Formula & Symmetry & System & Method & Remark & Result \\
\hline
IrRh$_2$In$_4$ & - & film with its surfaces parallel to the (10$\bar{1}$1) planes, thickness ≈ 8 Å, indices referred to the ordered cell, Al substituted for the outermost In & MS-B86bl & - & electronic density of states near the Fermi level (within about 0.2 eV) 0.499 states/eV per atom \\
ordered Hf$_{0.5}$Ti$_{0.5}$WO$_4$ & Immm, No. 71 & (001)-oriented surface, 6.9 Å thin film & hybrid DFT (HSE06) & - & WF 5.3 eV \\
Ta$_3$WMo$_2$ & P4/mmm, No. 123 & (101)-oriented surface, 9.1 Å thin film & PET-MAD-S 1.6 (machine-learned potential) & - & surface energy per unit area 3.3 J m-2 \\
Mg$_4$SnSb & P4/mmm, No. 123 & (101)-oriented surface, 11.8 Å thin film & DFT (PBEsol) & - & calculated band gap 0.0 eV \\
Cu3Au-type Ni$_3$Sn & - & (111)-oriented surface, 8.5 Å thin film & DFT (PBEsol) & - & electronic density of states near the Fermi level (within about 0.2 eV) 1.281 states/eV per atom \\
Mg2SeTe & R-3m & (11-20) surface, 12.1 Å film & DFT-LDA & - & E$_{vac}$ − E$_{CBM}$ 4.0 eV \\
SnHg$_3$Se$_4$ & Pmn2$_1$, No. 31 & (110)-oriented surface, 11.4 Å thin film & r2SCAN+D3(BJ)+SOC & doubtful: it includes the strain energy of another functional's geometry & surface energy per unit area 0.2 J m-2 \\
ordered Sn$_{0.25}$Si$_{0.75}$ & Pm, No. 6 & - & DFT (r2SCAN) & - & electronic density of states near the Fermi level (within about 0.4 eV) 0.103 states/eV per atom \\